DFT results

- Pd8P2Te in C2/m: r²SCAN second-order elastic constant C11 171 GPa, second-order elastic constant C12 121 GPa, second-order elastic constant C13 117 GPa, second-order elastic constant C22 182 GPa, second-order elastic constant C23 131 GPa, second-order elastic constant C33 201 GPa